| Compound | Space group | Method | Result |
|---|---|---|---|
| Sr3Ag9In2 | Immm | r²SCAN | V/N 23 Å^3/atom |
| LaRbSe₂ | R3̄m | r2SCAN+rVV10 | K/G 1.71; compressional wave velocity 3.71 km s⁻¹; transverse elastic wave velocity vt 2.12 km s⁻¹; average elastic wave velocity vm 2.36 km s⁻¹; Debye temperature 218 K; glass limit of κ_lat 0.42 W m-1 K-1 |
| B2 KI | - | r2SCAN+rVV10 | ⟨q_Bader⟩(K) 0.83 e; ⟨q_Bader⟩(I) -0.83 e |
| SrAgGe2 | Pnma | r²SCAN | Ag 4d electron count per atom (filled states) 9.8; Ag 4d-band center vs. EF (occupied states) -5.09 eV; Ge 4s electron count per atom (filled states) 1.5; Ge 4s-band center vs. EF (occupied states) -8.63 eV; Ge 4p electron count per atom (filled states) 3.3; Ge 4p-band center vs. EF (occupied states) -2.87 eV |
| Mn₅MgI₁₂ | C2/m | r2SCAN+U+rVV10 | average atomic basin volume of magnesium from Bader analysis 6.5 Å³; average atomic basin volume of manganese from Bader analysis 13.6 Å³; average atomic basin volume of iodine from Bader analysis 44.8 Å³ |
| Cs3MoF6 | Fm-3m | r2SCAN+U | Cs 5p electron count per atom (filled states) 6.0; DOS-weighted average of E − E_VBM over occupied Cs 5p states -8.00 eV; Mo 4d electron count per atom (filled states) 3.9; DOS-weighted average of E − E_VBM over occupied Mo 4d states -2.36 eV; F 2p electron count per atom (filled states) 5.7; DOS-weighted average of E − E_VBM over occupied F 2p states -4.07 eV |
| Al₆La₄O₁₅ | C2/c | r²SCAN | electron effective mass m* 0.63 mₑ |
| IrCr₂Te₆ | C2/m | r2SCAN+rVV10 | Drude plasma energy ħΩ_p 2.70 eV; square root of the mean-square Fermi velocity 3.71 ×10⁵ m/s; ρλ 27.0 ×10⁻¹⁶ Ω m²; smallest intraband plasma frequency 1.61 eV; Drude plasma energy (maximum over directions) 3.60 eV; resistivity × MFP along the best axis 15.2 ×10⁻¹⁶ Ω m² |
| MnNiSe₂ | P4/mmm | r2SCAN+rVV10 | electronic DOS at the Fermi energy 0.11 per eV per atom |
| Ag₂CeBaBr₈ | P1̄ | r2SCAN + SOC | valence-band spin splitting Δv 0.00 meV; valence-band spin-splitting coefficient α 0.00 eV Å; SOC-induced conduction-band spin splitting 0.00 meV; spin-splitting parameter α of the conduction band 0.00 eV Å |
| V₈ZrHf₃ | P3m1 | r²SCAN | V/N 17 Å^3/atom |
| Sc₄SbPTe₂ | P2/m | r²SCAN | ⟨q_Bader⟩(Sc) 1.60 e; ⟨q_Bader⟩(Sb) -1.68 e; ⟨q_Bader⟩(P) -2.02 e; ⟨q_Bader⟩(Te) -1.34 e |
| Ga₃Ir₅ | Cmmm | r²SCAN | R at λ = 450 nm 53 %; R at λ = 550 nm 54 %; R at λ = 633 nm 55 %; R at λ = 650 nm 56 % |
| ZnPt₃Ba₂ | Pmm2 | r²SCAN | average atomic basin volume of barium from Bader analysis 26.0 Å³; average atomic basin volume of platinum from Bader analysis 28.3 Å³; average atomic basin volume of zinc from Bader analysis 19.2 Å³ |
| Al₄CoMg | Pmma | r²SCAN | V/N 16 Å^3/atom |
| Cu₂Ag₃Se₄ | P1̄ | r²SCAN | electronic DOS at the Fermi energy 0.59 per eV per atom |